Calculated properties

At the rVV10 level, As incorporated on the S sublattice (next to 3 Mo) in Mo3S2Se6Ti (Cm) (1 out of 4) shows a DOS within ~0.4 eV of EF of 0.505 states/eV per atom.
According to DFT-r2SCAN, AlCoFe2 (Pmmm) has a DOS within ~0.4 eV of EF of 0.649 states/eV per atom, a spin polarisation near the Fermi level of -34.13 % and a largest single-site spin moment (m_max) of 2.734 μB.
According to optPBE-vdW, Cu3Zr5 (P4/mmm) has a DOS within ~0.4 eV of EF of 0.859 states/eV per atom.
At the MS-PBEl level, HfN6NbTi4 (P4/mmm) shows a DOS within ~0.4 eV of EF of 0.402 states/eV per atom.
At the BLYP level, SnPb2CdS4 (P4/mmm) shows a DOS within ~0.4 eV of EF of 0.153 states/eV per atom.
According to DFT-PBEsol, a neutral Sb vacancy (site 1 of 3) in Cu11Sb3 (Pm) (28-atom cell) has a DOS within ~0.4 eV of EF of 0.288 states/eV per atom.
At the DFT (LDA) level, a neutral Al antisite on the Ag site (next to 5 Ag, 5 Al and 2 Y) in Ag7Al5Y (C2) (periodic cell with 26 atoms) shows a DOS within ~0.4 eV of EF of 0.287 states/eV per atom.
According to DFT-r2SCAN, Ta incorporated on the Zr sublattice in LaSiZr (P4/nmm) (1 out of 8) has a DOS within ~0.4 eV of EF of 1.041 states/eV per atom.